Calculations on a nearest-neighbor H_i–Ge_Al pair in AlN (charge -1, spin 1/2, about Cs symmetry, nucleus: N with 3 Al at 1.84 Å, 2.3 Å from the atom with the most spin) with r2SCAN on HSE06 geometries (remark: this charge is never the stable one) yield a ¹⁴N quadrupole coupling constant e²qQ/h of 0.83 MHz and a site spin magnetisation (Voronoi-cell integration) of 0.171 electrons.
Calculations on Li on Ga's site next to interstitial H in wurtzite GaN [P63mc] (charge 0, spin 1/2, about Cs symmetry, nucleus: N with 3 Ga at 1.94 to 1.98 Å and 1 Li at 2.12 Å, with the most spin) with r2SCAN on HSE06 geometries yield a ¹⁴N quadrupole coupling constant e²qQ/h of 3.02 MHz and a site spin magnetisation (Voronoi-cell integration) of 0.613 electrons.